DFT results

Cs3NpO4(OH)2·3H2O (C2/c), (11-1) facet, terminated by H over 2 Cs, CsO2, O, OH, 2 H, O3H, H, H and O2H, from the bulk band edges
functional: hybrid DFT (HSE06)
ionization potential: 5.85 eV

RuCaBa3O6 (R-3c), (11-20) facet, terminated by 2 Ba over 2 O, from the bulk band edges
functional: hybrid DFT (HSE06)
remark: The ionisation energy lies outside the usual range, so it may be wrong
ionization potential: 2.54 eV

Ba7SnB6O18 (R-3), (11-20) facet, terminated by a half layer of Ba2O2 over Ba, from the bulk band edges
functional: hybrid DFT (HSE06)
ionization potential: 4.56 eV

AlGaO3 (R32), (0001) facet, terminated by Al over 3 O, from the bulk band edges
functional: hybrid DFT (HSE06)
ionization potential: 7.39 eV

rhombohedral GdOF, (01-12) facet, terminated by OF over Gd, from the bulk band edges
functional: DFT (r2SCAN)
ionization potential: 6.60 eV

MgTiIrAl (F-43m), (111) surface, ending in half a plane of Mg over Ti, from the bulk band edges
functional: DFT (r2SCAN)
ionization potential: 3.77 eV

antifluorite Mg2Ge (Fm-3m), (331) facet, terminated by Mg over Ge, from the bulk band edges
functional: hybrid DFT (HSE06)
ionization potential: 3.86 eV

WCuO4 (P-1), (001) facet, terminated by O over Cu, from the bulk band edges
functional: hybrid DFT (HSE06)
ionization potential: 7.63 eV

Al2AuCuTe4 (I-4), (101) facet, terminated by Cu over Te, from the bulk band edges
functional: r2SCAN+rVV10
ionization potential: 4.95 eV

PtRb2S2 (Immm), (001) facet, terminated by Rb over PtS2, from the bulk band edges
functional: hybrid DFT (HSE06)
remark: The ionisation energy lies outside the usual range, so it may be wrong
ionization potential: 2.28 eV

HgAg2GeTe2Se2 (C2), (110) facet, terminated by a half layer of Hg over Te, from the bulk band edges
functional: r2SCAN+rVV10
ionization potential: 5.08 eV

AgNH3Br (P21/m), (001) facet, terminated by H over 2 H, from the bulk band edges
functional: hybrid DFT (HSE06)
ionization potential: 5.64 eV

Al7GaO12 (R-3), (01-12) facet, terminated by a half layer of O over 4 O and 4 Al, from the bulk band edges
functional: DFT (r2SCAN)
ionization potential: 8.93 eV

Mg2PN3 (Cmc21), (100) surface, ending in Mg over N, from the bulk band edges
functional: hybrid DFT (HSE06)
ionization potential: 4.30 eV

Sc4SeS5 (C2/m), (001) facet, terminated by a half layer of S over S and Sc, from the bulk band edges
functional: hybrid DFT (HSE06)
ionization potential: 6.90 eV

AuScO2 (R-3m), (01-15) surface, ending in half a plane of Au over O, from the bulk band edges
functional: hybrid DFT (HSE06)
ionization potential: 5.12 eV